NaLaSn2O6 (space group Fm-3m) (at 12 GPa) was studied in revTPSS (remark: doubtful: it includes the strain energy of another functional's geometry), where its enthalpy relative to the P4/mmm phase equals 73.65 meV atom⁻¹.